transition state of the gas-phase abstraction SiH(N(CH3)2)3 + CH3 → Si(N(CH3)2)3 + CH4, on the doublet potential energy surface; ωB97X-D3(BJ); Si-H distance (breaking bond): 1.64 Å; Si-H Mayer bond order (breaking bond): 0.69; C-H distance (forming bond): 1.54 Å; C-H Mayer bond order (forming bond): 0.35
activated complex of the insertion SiH₂Cl₂(g) + GeH₂(g) → GeH₃SiHCl₂(g), singlet PES; ωB97X-D3(BJ); Si-H distance (breaking bond): 1.64 Å; Si-H Mayer bond order (breaking bond): 0.55; Si-Ge distance (forming bond): 2.48 Å; Si-Ge Mayer bond order (forming bond): 0.67; Ge-H distance (forming bond): 1.80 Å; Ge-H Mayer bond order (forming bond): 0.40
third intermediate in the aqueous cleavage of the Si-H bond of SiH(NH2)2-H (a cluster model of hydrogen-rich nitride or polysilazane) by HF2⁻, 3 further explicit waters, etchant at 1 mol/L, associative path; at this point: with the bond broken and a new group on the center; B3LYP-D4/C-PCM; Si-H distance (bond to the leaving group): 3.866 Å
first transition state in the aqueous cleavage of the Si-H bond of Si(OH)-H on an edge of a ten-atom cage cut from silicon and capped with H, as on a (100) face (a cluster model of silicon) by OH⁻ with N(CH3)4⁺, 3 further explicit waters, etchant at 1 mol/L, its parts already together, associative path; at this point: Si-O forms; B3LYP-D4/C-PCM; Si-H distance (bond to the leaving group): 1.510 Å; magnitude of the imaginary frequency: 78 cm-1; Si-O distance (forming bond): 2.542 Å; angle between the forming bond and the bond to the leaving group: 171 degrees
the second transition state in the aqueous cleavage of the Si-H bond of Si(SiH3)(OH)2-H (a cluster model of silicon) by water (helped by NH3), 3 further explicit waters, etchant at 1 mol/L, associative path; at this point: Si-H breaks and H transfer; B3LYP-D4/C-PCM; Si-H distance (bond to the leaving group): 2.066 Å; magnitude of the imaginary frequency: 1225 cm-1
SiH₂N(CH₃)₂···HF complex in the exit channel of the gas-phase abstraction reaction between SiH₃N(CH₃)₂ and atomic fluorine, 2S+1 = 2; ωB97X-D3(BJ); Si-H distance (bond that the reaction breaks): 2.69 Å; Si-H Mayer bond order (bond that the reaction breaks): 0.00; F-H distance (bond that the reaction forms): 0.96 Å; F-H Mayer bond order (bond that the reaction forms): 0.89
intermediate in the aqueous cleavage of the Si-H bond of Si(OH)3-H by OH⁻ with N(CH3)4⁺, 3 further explicit waters, etchant at 1 mol/L, its parts already together, associative path; at this point: adduct; B3LYP-D4/C-PCM; Si-H distance (bond to the leaving group): 1.545 Å
third transition state in the aqueous cleavage of the Si-H bond of SiH(CH3)2-H (a cluster model of hydrogen-rich SiC or SiCO) by OH⁻, 3 further explicit waters, etchant at 1 mol/L, associative path; at this point: H transfer; B3LYP-D4/C-PCM; Si-H distance (bond to the leaving group): 3.403 Å; magnitude of the imaginary frequency: 870 cm-1